## cubic antiperovskite Ba3SnO
PBE0-1/3 results
remark: doubtful: the k-mesh, or the interpolation on it, may be too coarse
calculated E_g (direct): 0.652 eV

## C16H10HgN4O2 (P-1, no. 2), at 4.5 GPa
TASK results
calculated E_g (direct): 1.899 eV

## magnesium scandium oxide (Mg2Sc2O5) (P63/mmc, no. 194), -4.5% uniaxial strain along [1-100], other dimensions held
HSE results
calculated E_g (direct): 5.227 eV
strain energy per atom: 21.18 meV per atom
applied uniaxial stress (σ > 0 for tension): -12.27 GPa

## lead tin sulfide (Pb2SnS3) (Pmmn, no. 59), +1% biaxial strain in the (001) plane
sX-LDA results
calculated E_g (direct): 0.913 eV

## Ti3Si5C8 (P3m1, no. 156), on the lattice of Zr3Si5C8
HSE results
calculated E_g (direct): 1.922 eV

## Pb2Sn4Zn2SeS7 (P1, no. 1)
M06-HF results
calculated E_g (direct): 5.994 eV

## C7H5P (Pc, no. 7)
HSE06+D3 results
calculated E_g (direct): 4.172 eV

## InGa5B2P8 (R3m, no. 160)
r²SCAN results
calculated E_g (direct): 0.249 eV